Computed values

1. Ta2CSb2 in R-3m, Nb_Ta center, 1-in-14 replacement: PET-OMat-S (machine-learned potential) (remark: doubtful: it includes the strain energy of another functional's geometry) substitution energy -0.1 eV
2. MoTa5 in P-3m1: EAM (force field) elastic constant C44 67.97 GPa, Poisson's ratio (Hill average) 0.335, longitudinal speed of sound in a polycrystal 4.379 km/s, transverse speed of sound in a polycrystal 2.181 km/s, elastic Debye temperature 280.4 K
3. (100)-oriented HgCs2ClBr3 surface in Immm, 5.4 Å thick film: PET-OMAD-S+D3(BJ) (machine-learned potential) surface energy 0.2 J/m2
4. Sc4SnBiN2 in P-6m2, neutral Bi-on-Sn antisite, 32-atom cell, from the pure elements: SevenNet-l3i5 (machine-learned potential) formation energy 0.3 eV
5. GaSF in R3m: HISS computed smallest direct gap 5.180 eV
6. chalcopyrite CdGeAs2, Cr_Ge center, dopant: Cr, 25%: r2SCAN lattice constant a 5.959 Å, lattice constant c 11.31 Å, mean distance from the doped site to its 4 nearest neighbours 2.392 Å, change in volume per atom -0.809 %
7. RbTlI2 in R-3m: r2SCAN lattice constant a 5.110 Å, lattice constant c 25.07 Å, density 4.776 g/cm³, mean distance to the nearest neighbour 3.588 Å, shortest distance between two atoms 3.560 Å
8. (110)-oriented GaAsO4 surface in C2221, 5.0 Å thick film: LAK electron affinity 4.4 eV
9. AgPd2Y4 in R-3m: r2SCAN+rVV10 density of states within about 0.4 eV of the Fermi level 0.749 states/eV per atom
10. PdGeS in Pca21, As_Ge center, 1-in-8 replacement: r2SCAN+SOC (remark: doubtful: it includes the strain energy of another functional's geometry) substitution energy 0.3 eV
11. Ga5Ag2Mg in Pbam: HSE06 density of states within about 0.4 eV of the Fermi level 0.283 states/eV per atom
12. (10-11)-oriented Fe2BaH6 surface in P6/mmm, 9.2 Å thick film: r2SCAN+rVV10 (remark: doubtful: it includes the strain energy of another functional's geometry) surface energy 0.8 J/m2
13. (010)-oriented Ga2CuAsSe2 surface in Cmc21, 10.3 Å thick film: vdW-DF electron affinity 4.0 eV
14. LiO2 in Pbca, (001) surface, 11.0 Å film: PBEsol surface energy 0.3 J/m2
15. NiCdC2O6 in R-3, Li_Ni center, 1-in-7 replacement: HSE06 (remark: doubtful: the k-mesh, or the interpolation on it, may be too coarse) computed widest gap near the Fermi level 4.779 eV
16. Rb2KOCl in Cmcm, (110) surface, 15.8 Å film: PBEsol electron affinity 1.1 eV
17. (100)-oriented paramontroseite VO2 surface, 9.3 Å thick film: r2SCAN surface energy 0.5 J/m2
18. In4AuPdSr2 in Amm2: HSE06 density of states within about 0.2 eV of the Fermi level 0.340 states/eV per atom
19. SrMg6Al2 in P4/mmm, neutral Mg vacancy (site 2 of 3), 72-atom cell: PBEsol density of states within about 0.4 eV of the Fermi level 0.473 states/eV per atom
20. Cu8AgPt3, slab model of the (001) surface, film thickness ~13 Å, {111}-oriented with respect to the parent cubic axes: HSE06 (remark: doubtful) density of states within about 0.2 eV of the Fermi level 0.236 states/eV per atom
21. (10-10)-oriented GaAu2Mg surface in P63/mmc, 11.4 Å thick film: LDA work function 4.2 eV
22. (010)-oriented In3AgAu6 surface in P21/m, 4.6 Å thick film: HSE06 computed band gap 0.0 eV
23. (010)-oriented GaTi2Ge3 surface in Amm2, 10.9 Å thick film: PBEsol computed band gap 0.0 eV
24. (110)-oriented AlAu5Mg4 surface in P4/mmm, 9.2 Å thick film: r2SCAN+D3(BJ)-ATM density of states within about 0.2 eV of the Fermi level 0.308 states/eV per atom